First-principles data

| formula | case | functional | remark | effective charge of a metal atom over its polar displacement [e] |
|---|---|---|---|---|
| monolayer SnGeSe2 in the SnS structure, Ge and Se on top, Sn and Se at the bottom | relaxed from a polar start | DFT (LDA) | not checked against measurements | 5.4 |